formula	space group	system	functional	remark	surface energy [J/m²]	experiment
beta-Si3N4	P63/m	(0001) surface, 5.8 Å film	PBE+D3	doubtful: it includes the strain energy of another functional's geometry	2.91	Si3N4 (phase not stated): mean surface energy 1.8 J/m² (powder, clean, not oxidised)
orthorhombic AuCuSn2 (001)	No. 58	8.7-Å-thick slab	PBEsol	doubtful: it includes the strain energy of another functional's geometry	0.88	-
cubic Ag (001)	No. 225	10.1-Å-thick slab	SCC-DFTB (tight binding)	-	1.18	Ag (Fm-3m): mean surface energy 1.14 J/m²
orthorhombic ordered W0.5Mo0.5 (010)	No. 65	4.4-Å-thick slab	EAM (force field)	-	2.37	-
tetragonal Ga3AsSb2 (100)	No. 119	4.2-Å-thick slab	PBEsol	-	0.49	-
NiCu2	Immm	(100) surface, 5.0 Å film	EAM (force field)	-	1.81	-
rhombohedral AlBN2 (11-20)	No. 160	7.2-Å-thick slab	r2SCAN	doubtful: it includes the strain energy of another functional's geometry	1.32	-
monoclinic Nb3Mo4 (001)	No. 12	21.3-Å-thick slab	PBE+rVV10L	doubtful: it includes the strain energy of another functional's geometry	3.26	-
VWSi4	C2/m	(110) surface, 5.9 Å film	SevenNet-l3i5 (machine-learned potential)	-	1.82	-
rhombohedral ordered InP0.4As0.6 (11-20)	No. 160	6.4-Å-thick slab	PET-MAD-S 1.6 (machine-learned potential)	-	0.68	-
WC-type NbN (11-20)	-	5.9-Å-thick slab	r2SCAN	doubtful: it includes the strain energy of another functional's geometry	3.16	-
trigonal RuCoNiGe6 (11-20)	No. 156	8.1-Å-thick slab	PET-MAD-S 1.6 (machine-learned potential)	-	1.00	-
SrCd2As2	P-3m1	(0001) surface, 22.0 Å film	PBE	-	0.39	-
D022 TaAl3 (100)	-	5.8-Å-thick slab	PET-OMat-S (machine-learned potential)	-	1.97	-
hexagonal MnCoPb (11-20)	No. 194	4.5-Å-thick slab	PBE	-	0.50	-
NiSi	Pmmn	(010) surface, 11.4 Å film	PBEsol	-	1.92	-
orthorhombic PtNiSi2 (010)	No. 31	10.8-Å-thick slab	r2SCAN	doubtful: it includes the strain energy of another functional's geometry	1.91	-
trigonal ordered In0.5Ga0.25Al0.25P (11-20)	No. 156	8.1-Å-thick slab	PBEsol	doubtful: it includes the strain energy of another functional's geometry	0.69	-
C40 NbSi2 (0001)	-	11.0-Å-thick slab	PBEsol	-	2.54	-
monoclinic GaAlO3 (010)	No. 9	8.4-Å-thick slab	r2SCAN	-	1.19	-
cubic TiNbRu2 (110)	No. 225	4.4-Å-thick slab	SevenNet-l3i5 (machine-learned potential)	-	1.83	-
rock salt ScBi (001)	-	18.0-Å-thick slab	SevenNet-0 (machine-learned potential)	-	0.47	-
TiNbN2	I41/amd	(001) surface, 8.6 Å film	LDA	doubtful: it includes the strain energy of another functional's geometry	1.76	-
hexagonal Pd2Ge (10-10)	-	11.6-Å-thick slab	PBEsol	-	1.54	-
NaNO2	Imm2	(010) surface, 5.4 Å film	PBEsol	-	0.32	-
Pd3Zn	P63/mmc	(0001) surface, 9.0 Å film	PW91	doubtful: it includes the strain energy of another functional's geometry	1.20	-
tetragonal ordered Ti0.5Zr0.5O2 (100)	No. 113	9.5-Å-thick slab	rigid-ion Morse (force field)	-	2.12	-
orthorhombic IrSi (001)	-	12.6-Å-thick slab	LDA	doubtful: it includes the strain energy of another functional's geometry	2.80	-
wurtzite ZnO (10-10)	No. 186	8.5-Å-thick slab	rigid-ion Morse (force field)	-	1.22	-
hexagonal AgCuAl2 (11-20)	No. 187	7.1-Å-thick slab	r2SCAN+SOC	doubtful: it includes the strain energy of another functional's geometry	0.94	-
MnP-type PdGe	Pnma	(001) surface, 12.4 Å film	SevenNet-0 (machine-learned potential)	-	0.78	-
tetragonal RuCoAl2 (110)	No. 123	6.2-Å-thick slab	PBE	doubtful: it includes the strain energy of another functional's geometry	2.17	-